Simulation summary

Q: What does a mean-field microkinetic model on r2SCAN+rVV10//rev-vdW-DF2 (worse than guessing on published processes) give for thermal ALD of Mo3Si on Si-terminated Mo3Si(110) from MoBr4, then SiHCl3, then H2 (doses: 10 Pa for 2 s then 100 Pa for 10 s then 100 Pa for 10 s, with 5 s purges) (remark: this model missed its lab check; growth from the precursor alone may be false; self-limited growth, off the film's composition)?
A: The net number of Mo atoms deposited per unit area per cycle at 200 °C is 2.5 atoms/nm² and the net number of Si atoms deposited per unit area per cycle at 200 °C is 4.7 atoms/nm².

Task: estimate the a mean-field microkinetic model on rev-vdW-DF2 (worse than guessing on published processes) result for the Mo((CH3)3CN)2(N(CH3)2)2/O3 thermal ALD process for Mo on Mo(110) (doses: 10 Pa for 2 s then 100 Pa for 10 s, with 5 s purges) (remark: this model missed its lab check; the model has no sink for the precursor's carbon, so any that stays limits growth; saturation is unsure, as dense layers rebuild the surface; no growth of Mo, with solid MoO2 favoured; that may be false, as this functional puts deposition too far uphill).
Answer: net number of Mo atoms deposited per unit area per cycle at 100 °C 0.00 atoms/nm², net number of Mo atoms deposited per unit area per cycle at 200 °C 0.00 atoms/nm², net number of Mo atoms deposited per unit area per cycle at 300 °C 0.00 atoms/nm² and net number of Mo atoms deposited per unit area per cycle at 400 °C 0.098 atoms/nm²